Calculated properties

crystal, system, method, remark, mean internuclear distance r of the bonds taking part in the stretch [angstrom]
"O/Ir(111) at θ = 1/4 ML, fcc hollow sites, (2×2)", "band of the C-H stretch of CH bonded to two C and Ir (the lower in wavenumber of 2 such; one mode per cell) at the reacting site after the step RuCp2 → Ru(C5H5)* + C5H5*, 1.0 nm² cell", rev-vdW-DF2, the product may have lower forms, 1.097
β-phase Si3N4 (0001) surface with areal densities of 6.0 NH2/nm² and 6.0 NH/nm², "band of the antisymmetric N-H stretch of NH2 bonded to Hf (one mode per cell) at the reacting site before the step N-Hf(NH2)(NMe2)2* + NH3 → N-Hf(NH2)2(NMe2)* + HNMe2 (earlier: Hf(NMe2)4 binds at N-H and loses NMe2 as HNMe2, then NH3 replaces the grafted group's NMe2 with NH2, releasing HNMe2), 1.5 nm² cell", PBEsol, -, 1.024